compound; space group; case; theory; Bader charge of the Sr atom (defect charge +1) [e]; Bader charge of the Sr atom (defect charge -1) [e]
zinc-blende InP; F-43m; Sr on In's site; r²SCAN+rVV10; 1.47; 1.41